formula, symmetry, system, functional, remark, result
H₃O⁺-assisted Si–O bond cleavage by HF in the low-k organosilicate cluster model Si(CH₃)₂(OH)-OSi(OH)₃ in aqueous solution, -, "3 additional explicit water molecules, 1 M preassociated etchant, direct pathway without adduct formation", PBE0-D3(BJ)/SMD//B3LYP-D4, this method missed its lab check, "log10 k (Eyring, per bond, k in s⁻¹, 25 °C, 1 M preassociated etchant) -0.9"
the reaction Si2H6* → 2 SiH3* on Rh(111) precovered with 1.3 hfac per nm², -, "1.57 nm² cell, hfac: hexafluoroacetylacetonate", harmonic transition-state theory on RPBE//rev-vdW-DF2, "the path may rise further; only an estimate, as no saddle converged; further bonds break past the saddle", "log10 of the reverse rate constant in s⁻¹ at 300 °C, per site at unit coverages -21.9; log10 of the reactive uptake coefficient at 300 °C, excluding site blocking by the layer -9.2"
OH-terminated α-cristobalite SiO₂(101) with 4.9 OH nm⁻² as single silanols, -, "reaction Ge-O-H* + LaCp3 → Ge-O-La(C5H5)2* + CpH (next cycle's ligand exchange; following O-H* + GeCl4 → O-GeCl3* + HCl and then O-GeCl3* + H2O → O-GeCl2(OH)* + HCl and then O-GeCl2(OH)* + H2O → O-GeCl(OH)2* + HCl and then O-GeCl(OH)2* + H2O → O-Ge(OH)3* + HCl; the grafted Ge is bonded to one O of the surface), computational cell spanning 1.63 nm^2", HSE06-D3(BJ)//r²SCAN+rVV10 with a ωB97M-V cluster correction, r2SCAN+rVV10 missed its lab check on barriers, "barrier height ΔE‡ referenced to the adsorbed reactant state 0.85 eV; ΔE‡ relative to separated reactants -0.69 eV; reverse activation barrier E_a,r with respect to the adsorbed products 0.58 eV; overall E_a (max. rise from any state to a later state, incl. desorption) 1.05 eV"
reaction NiCp(NO)* → Ni(NO)* + (Cp)* on Al/Ni-terminated NiAl(110) precovered with 4.3 C2H5 per nm², -, periodic surface cell of 0.94 square nanometres, harmonic transition-state theory on rev-vdW-DF2, "this method missed its lab check on clean surfaces' barriers; the layer rearranges into a higher form than its reference, and a lower one may exist; a lower path may have been missed; only an estimate, as no saddle converged; may be too fast, as any rise to the separated fragments isn't counted", "200 °C forward rate constant, log10(k/s⁻¹) -8.3; 300 °C forward rate constant, log10(k/s⁻¹) -4.4; 400 °C forward rate constant, log10(k/s⁻¹) -1.6; log10 of the reactive uptake coefficient at 300 °C, excluding site blocking by the layer -8.3"
6-cation-layer free-standing (10-10) slab of hexagonal wurtzite AlN (P63mc), -, "unpassivated slab, 3×2 in-plane supercell, 1 Lu in place of Al per 92 Å², dopants mid-slab", r²SCAN+rVV10, not checked against measurements; the k-mesh can miss a band edge; 4f levels left out, E_vac − E_VBM at the surface with the higher E_vac 5.85 eV; lower of the two faces' vacuum levels minus the valence band edge energy 5.79 eV; E_EA on the high-vacuum-level side of the film 2.67 eV; χ (surface with lower E_vac) 2.61 eV; calculated band gap E_g (counting any surface states) 3.2 eV
subsurface interstitial H under the Ni-terminated δ-Ni2Si(100) surface, -, "axes b < a < c, the most weakly bound atom of an adsorbed layer of 9.6 H atoms/nm² (5 per cell), with the others left on the surface, most stable site 2.15 to 4.3 Å deep", rev-vdW-DF2, -, "H vibrational frequency (lowest of three modes, frozen lattice) 382 cm-1; second lowest of the three H normal-mode frequencies in a rigid host 769 cm-1; ν_max(H) (highest of 3 modes, fixed host) 1199 cm-1"
zinc-blende ZnS, F-43m, "Hᵢ–V(S) pair, charge -1, atom: Zn with 3 S at 2.43 to 2.69 Å and 1 Zn at 2.44 Å, 1.9 Å from the defect", PBEsol ΔSCF on r²SCAN geometries, "such values missed their lab check, which had only other elements", Zn 2p binding energy shift with respect to the pristine bulk -0.96 eV
monoclinic HfO₂, -, "Zr(Hf)–Nb(Hf) pair, charge 0, spin 1/2, about C1 symmetry, nucleus: O with 1 Nb at 2.04 Å, 1 Zr at 2.04 Å and 1 Hf at 2.14 Å, 2.04 Å from the atom with the most spin", DFT-HSE06, -, ¹⁷O isotropic hyperfine coupling constant 3.08 MHz; electron–nuclear dipolar coupling constant T for ¹⁷O (A∥ = A_iso + 2T) -3.83 MHz; integrated spin magnetization in the atom's Voronoi volume 0.033 electrons; net p-electron spin within the atom's projector augmented-wave sphere 0.005 electrons
amorphous Ga-Zn oxide (Ga:Zn = 1:1), -, "O atom (bonded to 2 Ga and 2 Zn; 3.12 Å from the defect) at an O vacancy with one H 4.0 Å away (charge -1; as H on metal; the missing O was bonded to 2 Ga and 2 Zn; the metals nearest to the vacant site are Ga at 1.3 Å, Zn at 1.8 Å, Zn at 2.1 Å, Zn at 3.2 Å and Zn at 3.4 Å)", HSE06 on r²SCAN geometries, such values missed their lab check; a learned potential made the glass; metals trap two of the electrons, ¹⁷O C_Q -1.97 MHz
shorted MIM capacitor with a wurtzite Al₀.₆₇Sc₀.₃₃N(0001) dielectric and Mo(110) electrodes, -, "8 cation planes thick, ordered alloy with zigzag chains of the rarer cation, bcc Mo strained to fit the film, abrupt single-domain model, with Ru in place of the metal of the electrode's first plane at its top interface, polarized away from the top interface", LDA on r²SCAN+rVV10 geometries, not checked against measurements; an electrode reconstructed, electric field in the film perpendicular to the interfaces (positive in the polarisation direction) -1.2 MV/cm
interstitial Rh in amorphous Al₃O₃N, -, "total charge +3, E_F halfway between the band edges, sample mean over cells with the metal at each cell's lowest-energy site", DFT-r2SCAN, not checked against measurements; a learned potential made the glass; the glass settled further in some cells, formation energy in the Rh-rich limit (bulk Rh reference) 5.46 eV; solution energy relative to a free Rh atom 0.06 eV
(10-10)-oriented AlN whose outermost Al atoms each carry one NH₂ and whose outermost N atoms each carry one H, -, "surface N atom (bonded to 2 H and Al, and to Al of the adsorbate; donating 2 H bonds to N; 0.1 Å above the adsorbate-free surface's top heavy atom) beside intact adsorbed AlMe3, adsorbate coverage of 1.08 per nm²", HSE06 ΔSCF on r²SCAN+rVV10 geometries, "its lab check passed, but had no case like this", binding energy E_b of the nitrogen 1s level with respect to the vacuum level of the surface without adsorbates (calibrated to one measured line) 402.81 eV; N 1s relative binding energy (substrate line set to zero) 1.87 eV